First-principles data

When SO₃ (space group P4̄2₁c, #114) (at a pressure of 1 GPa) is calculated with r²SCAN+D3(BJ), the effective mass of electrons is 0.76 mₑ. We ran DFT (PBEsol) on La2CoN3 (space group Immm) (remark: without LO-TO splitting) and found that its ω_max(Γ) is 528 cm-1. We ran r2SCAN meta-GGA on CrTa₄NbC₆ (space group P2/m, #10) and found that its lattice parameter along the a axis is 5.420 Å, its b-axis lattice constant is 3.143 Å, its lattice constant c is 7.675 Å, its density ρ is 11.95 g/cc, its average nearest-neighbor distance is 2.186 Å and its cell angle beta (conventional cell) is 90.00 deg. We ran HSE06 hybrid DFT on Hf3Pd2In3 (space group P-62m) and found that its calculated energy gap is 0.00 eV. We ran DFT (PBEsol) on PtCd2Ag2 (space group Cm) and found that its density of states within about 0.2 eV of the Fermi energy is 0.314 states/eV per atom. We ran vdW-DF3-opt1 on YSc₂As₃ (space group I4/mmm, #139) and found that its volume per atom is 21.4 Å³/atom. We ran DFT (PBEsol) on Li₂PbF₆ (space group P321, #150) and found that its minimum optical phonon frequency ω_min at the Γ point (imaginary modes negative) is 42.40 cm-1, its mean electronic dielectric constant ε_∞ is 2.496, its directionally averaged long-wavelength refractive index is 1.580 and its n_e − n_o is -0.045. When Tl₂WBr₆ (space group Fm3̄m, #225) (biaxially strained by -3% in the (111) plane) is calculated with r2SCAN meta-GGA, the lattice parameter along the a axis is 10.21 Å, the density ρ is 6.704 g/cc, the average nearest-neighbor distance is 2.739 Å, the smallest first-neighbour distance of tungsten is 2.508 Å, the d_max from W to its first coordination shell is 2.508 Å and the strain perpendicular to the (111) plane is 2.089 %. When PbNb6S16 (space group Amm2) (at 4 GPa) is calculated with HSE06 hybrid DFT, the density of states within about 0.4 eV of the Fermi energy is 0.146 states/eV per atom. We ran DFT (PBEsol) on Sc₃CuSiSe₇ (space group P6₃, #173) and found that its effective mass of electrons is 0.51 mₑ. When Mn₂Co₄SiGe (space group P4/mmm, #123) (biaxially strained by -1% in the (001) plane) is calculated with r2SCAN meta-GGA, the lattice parameter along the a axis is 3.942 Å, the lattice constant c is 5.709 Å, the density ρ is 8.356 g/cc, the average nearest-neighbor distance is 2.423 Å, the smallest first-neighbour distance of cobalt is 2.412 Å and the d_max from Co to its first coordination shell is 2.927 Å. We ran TASK on ordered Ba₀.₅Sr₀.₅Cl₂ (space group P4/mmm, #123) (biaxially strained by +1.6% in the (110) plane) and found that its direction-averaged hole mass m_h (harmonic mean) is 1.241 mₑ. When ordered Na₀.₂₅Li₀.₇₅O (space group P1̄, #2) (P1̄ site ordering, fraction of unlike pairs = 44%) is calculated with HSE06+BSE (remark: doubtful: the cells may differ in a second way, such as a distortion that only some of them made, so their differences needn't come from the stated change), the binding energy E_b of the lowest-energy direct exciton is 3.273 eV. We ran GAM on MoCo7 (space group Pmmm) (on the lattice of FeCo7) and found that its density of states within about 0.2 eV of the Fermi energy is 1.163 states/eV per atom, its near-E_F spin polarization is -55.52 % and its maximum spin magnetic moment on a single atom is 1.858 Bohr magnetons. When TeAsI (space group P2₁/m, #11) (biaxially strained by -1.2% in the (100) plane) is calculated with CAM-B3LYP, the calculated energy gap is 3.45 eV. We ran rigid-ion Morse (force field) on Mg4ScAlO7 (space group P63/mmc) (remark: without LO-TO splitting) and found that its ω_max(Γ) is 796 cm-1. We ran DFT (PBEsol) on AlBN₂ (space group P4̄m2, #115) (biaxially strained by -1.5% in the (110) plane) and found that its ε_s is 9.5. We ran AK13 on GaAlBP₃ (space group Cm, #8) and found that its direction-averaged hole mass m_h (harmonic mean) is 0.347 mₑ. We ran DFT (PBEsol) on V₂Cr₂Al₅ (space group Immm, #71) (biaxially strained by +2% in the (001) plane) (remark: doubtful) and found that its smallest first-neighbour distance of vanadium is 2.412 Å. We ran PET-OMat-S (machine-learned potential) on Mg₄Ag₂Au₄InPb (space group P2/m, #10) and found that its minimum optical phonon frequency ω_min at the Γ point (imaginary modes negative) is 34.97 cm-1. We ran HSE06+D3 on CS₂ (space group Pbcn, #60) (at a pressure of 0.5 GPa) and found that its calculated energy gap is 3.80 eV. We ran PBEsol+D3 on HgSnBi (space group I4mm, #107) (in the InSnBi lattice) and found that its density of states within about 0.2 eV of the Fermi energy is 0.518 states/eV per atom and its average v_F is 10.11 10⁵ m/s. When Ni2Pd2Sn3 (space group Amm2) (on the lattice of Ni2Cu2Sn3) is calculated with DFT (PBEsol), the average nearest-neighbor distance is 2.589 Å and the average Pd-site bond length (first coordination sphere) is 2.712 Å. We ran r²SCAN-L on Mn₂FeMoO₆ (space group R3, #146) (remark: doubtful: it includes the strain energy of another functional's geometry) and found that its heat of formation is -1.77 eV/atom.